When the tantalum niobium titanium carbide TaNb₄Ti₂C₇ [R-3m] is calculated with DFT-r2SCAN, the a is 3.141 Å and the lattice constant c is 53.76 Å.
We ran DFT-PBEsol on the titanium aluminum nitride Ti₄AlN₃ [P6₃/mmc] and found that its a is 2.965 Å and its lattice constant c is 23.25 Å. Measurements on it find a = 2.99, c = 23.37 Å.
When Ba3FeO4 [R-3c] is calculated with DFT-HSE06, the a is 7.876 Å and the lattice constant c is 16.78 Å.
We ran DFT-HSE06 on the In_Si defect in andalusite (Al₂SiO₅) (1 in 4) and found that its a is 7.821 Å, its lattice constant b is 8.210 Å, its lattice constant c is 5.648 Å, its average nearest-neighbor distance at the 4-coordinate dopant site is 1.984 Å and its relative change in volume per atom is 6.071 %.
When the lanthanum copper oxide LaCuO₃ [Ama2] is calculated with DFT-PBEsol, the a is 5.399 Å, the lattice constant b is 12.65 Å and the lattice constant c is 3.990 Å.
When the Cd_Zn defect in hafnium zinc nitride Hf₄ZnN₃ [P6₃/mmc] (1 in 6) is calculated with DFT-r2SCAN, the a is 3.209 Å, the lattice constant c is 24.47 Å, the average nearest-neighbor distance at the 12-coordinate dopant site is 3.090 Å and the relative change in volume per atom is 0.828 %.
When Li2BeGe [F-43m] is calculated with DFT-HSE06, the a is 5.792 Å, the calculated density is 3.264 g/cm3, the mean NN distance is 2.508 Å and the average distance from Ge to its 8 nearest neighbors is 2.508 Å.
When the Ti_Mg defect in B1 magnesium selenide (1 in 16) is calculated with DFT-r2SCAN, the a is 5.462 Å, the average nearest-neighbor distance at the 6-coordinate dopant site is 2.727 Å and the relative change in volume per atom is -0.120 %.
When CoPt3 [Pm-3m] is calculated with DFT-r2SCAN, the a is 3.870 Å, the calculated density is 18.46 g/cm3, the mean NN distance is 2.737 Å and the shortest interatomic distance is 2.737 Å. In experiments on it, a = 3.831 Å (ordered Cu3Au type).
We ran DFT-r2SCAN on the Y_Sr defect (next to 2 Mg and 5 Zn) in Sr₄MgZn₃ intermetallic [Pmm2] (1 in 16) and found that its a is 4.311 Å, its lattice constant b is 4.751 Å, its lattice constant c is 12.64 Å, its average nearest-neighbor distance at the 7-coordinate dopant site is 3.167 Å and its relative change in volume per atom is -2.950 %.
We ran DFT-r2SCAN on the Na_Mg defect in magnesium tantalate [P4₂/mnm] (1 in 4) and found that its a is 4.756 Å, its lattice constant c is 9.248 Å, its average nearest-neighbor distance at the 6-coordinate dopant site is 2.231 Å and its relative change in volume per atom is 1.980 %.
When Ag₃Cu₇ intermetallic [R-3m] is calculated with DFT-r2SCAN, the a is 2.694 Å and the lattice constant c is 63.88 Å.
We ran DFT-r2SCAN on Zn substituting for Cu in Cu2In2S3Te [C2] (1 in 8) and found that its a is 12.80 Å, its lattice constant b is 5.742 Å, its lattice constant c is 5.721 Å, its average nearest-neighbor distance at the 4-coordinate dopant site is 2.437 Å and its relative change in volume per atom is 1.584 %.
When Ni substituting for Pt in Sc3Ru2Pt [P-3m1] (1 in 6) is calculated with DFT-r2SCAN, the a is 4.540 Å, the lattice constant c is 11.09 Å, the average nearest-neighbor distance at the 14-coordinate dopant site is 2.948 Å and the relative change in volume per atom is -0.540 %.
We ran DFT-r2SCAN on V8W5 [R-3m] and found that its a is 4.938 Å and its lattice constant c is 26.63 Å.
We ran DFT-r2SCAN on Au₈Sn intermetallic [I4/mmm] (remark: doubtful: the k-mesh, or the interpolation on it, may be too coarse) and found that its a is 8.918 Å and its lattice constant c is 4.102 Å.
We ran DFT-r2SCAN on Ag substituting for Pt (next to 11 Pt and 1 Rh) in RhPt8 [I4/mmm] (1 in 24) and found that its a is 8.334 Å, its lattice constant c is 3.930 Å, its average nearest-neighbor distance at the 12-coordinate dopant site is 2.782 Å and its relative change in volume per atom is 0.297 %.
We ran DFT-r2SCAN on the O_N defect in hafnium titanium nitride HfTiN [P3m1] (1 in 9) and found that its a is 3.121 Å, its lattice constant c is 4.964 Å, its average nearest-neighbor distance at the 6-coordinate dopant site is 2.216 Å and its relative change in volume per atom is -0.230 %.
We ran DFT-r2SCAN on the Ca_Sr defect in α-Sr₂VO₄ (1 in 10) and found that its a is 3.786 Å, its lattice constant c is 12.64 Å, its average nearest-neighbor distance at the 9-coordinate dopant site is 2.602 Å and its relative change in volume per atom is -0.908 %.
When the Al_Zn defect in FeIr₂Zn intermetallic [P4/mmm] (1 in 8) is calculated with DFT-PBEsol, the a is 2.726 Å, the lattice constant c is 7.059 Å, the average nearest-neighbor distance at the 12-coordinate dopant site is 2.693 Å and the relative change in volume per atom is 0.101 %.
When the As_Te defect in CdZn₃S₂Te₂ [P-4m2] (1 in 8) is calculated with DFT-r2SCAN, the a is 4.092 Å, the lattice constant c is 11.81 Å, the average nearest-neighbor distance at the 4-coordinate dopant site is 2.498 Å and the relative change in volume per atom is -1.751 %.
When the La_Y defect (12-fold site) in yttrium ruthenium iodide Y₃RuI₃ [P2₁/m] (1 in 12) is calculated with DFT-r2SCAN, the a is 8.908 Å, the lattice constant b is 4.281 Å, the lattice constant c is 12.18 Å, the mean separation between the doped site and its nearest neighbour (NN) is 2.478 Å and the relative change in volume per atom is 1.486 %.
When Cl substituting for P (next to 4 Hf and 2 Sc) in Sc3Hf5P8 [R-3m] (12.5% Cl) is calculated with DFT-r2SCAN, the a is 7.468 Å, the lattice constant c is 18.32 Å, the average nearest-neighbor distance at the 6-coordinate dopant site is 2.838 Å and the relative change in volume per atom is 1.616 %.
We ran DFT-r2SCAN on ZrTi₂Pt₉ intermetallic [P4/mmm] and found that its a is 3.959 Å and its lattice constant c is 11.85 Å.